First-principles data

GeBi3SbTe7 in P3m1, -1.2% uniaxial strain along [11-20]
functional: rev-vdW-DF2
cell length a: 4.363 angstrom
unit cell dimension c: 24.03 angstrom
theoretical density: 7.241 g/cc
avg. NN distance rNN: 3.064 angstrom
shortest center-to-vertex distance in the Bi coordination polyhedron: 3.071 angstrom
distance from Bi to its farthest first-shell neighbor: 3.272 angstrom

tetragonal CoNiAl in I4mm, +1.5% uniaxial strain along [110]
functional: DFT-PBE
electronic DOS in a window of about ±0.2 eV centered on the Fermi energy: 1.384 states/eV per atom
average Fermi velocity: 1.863 10⁵ m/s
DOS spin polarization near EF: -63.86 %
largest atomic spin magnetic moment: 1.015 μ_B
E_strain: 1.074 meV per atom
σ_uniaxial (tensile > 0): 2.220 GPa

rhombohedral GeTiCSn in R3m
functional: DFT (LDA)
cell volume per atom: 18.3 Å3/atom

stannite Cu2MnSnSe4 in I-42m
functional: DFT-PBEsol
cell length a: 5.699 angstrom
unit cell dimension c: 11.29 angstrom
theoretical density: 5.586 g/cc
avg. NN distance rNN: 2.426 angstrom
observed: a = 5.744, c = 11.423 Å (stannite, 300 K), density 5.42 g/cm³ (tetragonal, X-ray density)

tetragonal NdSn2Pb in P4/mmm
functional: LAK
electronic DOS in a window of about ±0.2 eV centered on the Fermi energy: 0.912 states/eV per atom
DOS spin polarization near EF: 50.04 %
largest atomic spin magnetic moment: 3.215 μ_B

Fe2NCl in P3m1
functional: DFT-PBE
net magnetic moment μ: 1.08 μB/atom

monoclinic Ga5AlN2P4 in Cm, -1% uniaxial strain along [010]
functional: HSE06@PBE
calculated Eg^dir: 1.034 eV

tetragonal ScTaVCo in P4mm, on the lattice of ScTaMnCo
functional: DFT-PBEsol
calculated Eg: 0.00 eV